First-principles data

a-InGaZnO (In:Ga:Zn = 5:1:6), Zn atom (bonded to 4 O; to 3 O without the defect; 2.46 Å from the defect) at interstitial H (charge -1; as a hydroxyl; nearest metals Zn at 2.3 Å, Zn at 2.4 Å, Zn at 2.5 Å, In at 2.9 Å and Zn at 2.9 Å) by r2SCAN (remark: such values missed their lab check; a learned potential made the glass; it may ionize in a larger cell; metals trap two of the electrons, and in HSE06 such forms are almost never as stable as charge +1; includes a lasting rearrangement of the glass) → ⁶⁷Zn NMR quadrupolar coupling parameter C_Q 32.3 MHz, ηQ 0.47
a-InGaZnO (In:Ga:Zn = 10:1:1), Zn atom (bonded to 5 O; to 4 O without the defect; 3.84 Å from the defect) at interstitial H (charge -1; as a hydroxyl; nearest metals In at 2.5 Å, In at 2.6 Å, In at 2.7 Å, In at 2.7 Å and In at 3.0 Å) by LAK on r2SCAN geometries (remark: such values missed their lab check; a learned potential made the glass; it may ionize in a larger cell; metals trap two of the electrons, and in HSE06 such forms are almost never as stable as charge +1; includes a lasting rearrangement of the glass) → ⁶⁷Zn NMR quadrupolar coupling parameter C_Q -9.6 MHz
a-In-Zn-O (cation ratio In:Zn = 1:3), Zn atom (bonded to 4 O; 3.17 Å from the defect) at interstitial H (charge -1; as a hydroxyl; nearest metals Zn at 2.5 Å, Zn at 2.6 Å, Zn at 2.7 Å, Zn at 2.7 Å and In at 2.9 Å) by r2SCAN (remark: such values missed their lab check; a learned potential made the glass; it may ionize in a larger cell; metals trap two of the electrons, and in HSE06 such forms are almost never as stable as charge +1; includes a lasting rearrangement of the glass) → ⁶⁷Zn NMR quadrupolar coupling parameter C_Q 14.6 MHz, ηQ 0.54
a-Ga-Zn-O (cation ratio Ga:Zn = 1:5), Zn atom (bonded to 4 O; 3.26 Å from the defect) at an O vacancy (charge 0; the missing O was bonded to 4 Zn; nearest metals Zn at 1.5 Å, Zn at 1.8 Å, Zn at 1.9 Å, Zn at 2.5 Å and Zn at 3.3 Å) by r2SCAN (remark: such values missed their lab check; a learned potential made the glass) → ⁶⁷Zn NMR quadrupolar coupling parameter C_Q -21.1 MHz, ηQ 0.60
a-InGaZnO (In:Ga:Zn = 2:1:3), Zn atom (bonded to 4 O; 2.49 Å from the defect) at interstitial H (charge +1; as a hydroxyl; nearest metals Zn at 2.2 Å, Zn at 2.4 Å, Zn at 2.4 Å, Zn at 2.5 Å and Zn at 3.2 Å) by LAK on r2SCAN geometries (remark: such values missed their lab check; a learned potential made the glass; includes a lasting rearrangement of the glass) → ⁶⁷Zn NMR quadrupolar coupling parameter C_Q -18.5 MHz
a-In-Zn-O (cation ratio In:Zn = 1:2), Zn atom (bonded to 4 O; 3.86 Å from the defect) at an O vacancy (charge 0; the missing O was bonded to 3 Zn; nearest metals Zn at 1.5 Å, Zn at 1.7 Å, Zn at 1.7 Å, Zn at 2.9 Å and Zn at 3.2 Å) by HSE06 on r2SCAN geometries (remark: such values missed their lab check; a learned potential made the glass) → ⁶⁷Zn NMR quadrupolar coupling parameter C_Q 16.0 MHz
a-InGaZnO (In:Ga:Zn = 1:3:6), Zn atom (neighbours O at 1.86, 1.95 and 2.05 Å; H at 1.67 Å; nearest metal Zn at 2.72 Å; 1.67 Å from the defect) at interstitial H (charge -1; as H on metal; nearest metals Zn at 1.7 Å, Ga at 1.9 Å, Zn at 2.1 Å, Ga at 2.4 Å and Zn at 2.9 Å) by r2SCAN (remark: such values missed their lab check; a learned potential made the glass; usually not the lowest form at this charge) → ⁶⁷Zn NMR quadrupolar coupling parameter C_Q -24.5 MHz, ηQ 0.27
amorphous In-Zn oxide (In:Zn = 2:1), Zn atom (bonded to 4 O; 3.60 Å from the defect) at interstitial H (charge -1; as a hydroxyl; nearest metals Zn at 2.1 Å, Zn at 2.4 Å, In at 2.7 Å, In at 2.8 Å and In at 2.9 Å) by r2SCAN (remark: such values missed their lab check; a learned potential made the glass; it may ionize in a larger cell; metals trap two of the electrons, and in HSE06 such forms are almost never as stable as charge +1) → ⁶⁷Zn NMR quadrupolar coupling parameter C_Q -22.4 MHz, ηQ 0.74
a-InGaZnO (In:Ga:Zn = 3:2:1), Zn atom (bonded to 4 O; 3.29 Å from the defect) at an O vacancy holding one H (charge +1; as H on metal; the missing O was bonded to 1 In, 2 Ga and 1 Zn; nearest metals Ga at 1.8 Å, In at 2.0 Å, Ga at 2.6 Å, Zn at 3.1 Å and Ga at 3.2 Å) by r2SCAN (remark: such values missed their lab check; a learned potential made the glass) → ⁶⁷Zn NMR quadrupolar coupling parameter C_Q 26.5 MHz, ηQ 0.51
a-InGaZnO (In:Ga:Zn = 4:1:1), Zn atom (bonded to 5 O; 2.97 Å from the defect) at interstitial H (charge -1; as H on metal; nearest metals In at 1.8 Å, In at 2.1 Å, Zn at 3.0 Å, In at 3.1 Å and In at 3.4 Å) by r2SCAN (remark: such values missed their lab check; a learned potential made the glass; usually not the lowest form at this charge) → ⁶⁷Zn NMR quadrupolar coupling parameter C_Q 20.7 MHz, ηQ 0.87
a-In-Zn-O (cation ratio In:Zn = 1:1), Zn atom (bonded to 4 O; 3.42 Å from the defect) at interstitial H (charge -1; as H on metal; nearest metals Zn at 1.6 Å, In at 2.0 Å, Zn at 2.4 Å, Zn at 2.7 Å and Zn at 3.1 Å) by LAK on r2SCAN geometries (remark: such values missed their lab check; a learned potential made the glass; usually not the lowest form at this charge; includes a lasting rearrangement of the glass; the sign means little, as η is near 1) → ⁶⁷Zn NMR quadrupolar coupling parameter C_Q -14.5 MHz
a-Ga-Zn-O (cation ratio Ga:Zn = 2:1), Zn atom (bonded to 4 O; 3.30 Å from the defect) at interstitial H (charge +1; as a hydroxyl; nearest metals Ga at 2.3 Å, Ga at 2.6 Å, Ga at 2.7 Å, Ga at 3.1 Å and Ga at 3.3 Å) by LAK on r2SCAN geometries (remark: such values missed their lab check; a learned potential made the glass; includes a lasting rearrangement of the glass) → ⁶⁷Zn NMR quadrupolar coupling parameter C_Q -20.1 MHz
amorphous In-Zn oxide (In:Zn = 1:5), Zn atom (bonded to 4 O; 3.78 Å from the defect) at interstitial H (charge -1; as H on metal; nearest metals Zn at 1.7 Å, Zn at 1.8 Å, Zn at 2.2 Å, Zn at 2.7 Å and Zn at 2.7 Å) by HSE06 on r2SCAN geometries (remark: such values missed their lab check; a learned potential made the glass; usually not the lowest form at this charge) → ⁶⁷Zn NMR quadrupolar coupling parameter C_Q 10.1 MHz
a-InGaZnO (In:Ga:Zn = 3:1:2), Zn atom (bonded to 4 O; 2.20 Å from the defect) at an O vacancy (charge +2; the missing O was bonded to 1 In, 2 Ga and 1 Zn; nearest metals Zn at 2.2 Å, Ga at 2.3 Å, Ga at 2.4 Å, In at 2.5 Å and Zn at 3.4 Å) by r2SCAN (remark: such values missed their lab check; a learned potential made the glass) → ⁶⁷Zn NMR quadrupolar coupling parameter C_Q 34.9 MHz, ηQ 0.76
a-InGaZnO (In:Ga:Zn = 2:1:1), Zn atom (bonded to 4 O at 1.95 to 2.05 Å), defect-free, melt-quenched sample 8 by LAK on r2SCAN geometries (remark: such values missed their lab check; a learned potential made the glass) → ⁶⁷Zn NMR quadrupolar coupling parameter C_Q 22.2 MHz
amorphous In-Ga-Zn oxide (In:Ga:Zn = 1:1:2), Zn atom (bonded to 4 O; 3.38 Å from the defect) at an O vacancy holding one H (charge +1; as H on metal; the missing O was bonded to 1 Ga and 2 Zn; nearest metals Ga at 1.9 Å, Zn at 1.9 Å, Zn at 2.5 Å, Ga at 3.3 Å and Zn at 3.4 Å) by HSE06 on r2SCAN geometries (remark: such values missed their lab check; a learned potential made the glass) → ⁶⁷Zn NMR quadrupolar coupling parameter C_Q 33.6 MHz